crystal & space group & theory & result \\
\hline
rhombohedral ZnCs6Br8 & R-3 & r2SCAN+rVV10 & basal-plane hole effective mass 12 mₑ; m*h,∥c 16 mₑ \\
monoclinic Cr8FeMn3O16 & Cm & r2SCAN+U & hole effective mass along the b axis 8.4 mₑ; valence-band hole effective mass at an angle of 5° to a 38 mₑ \\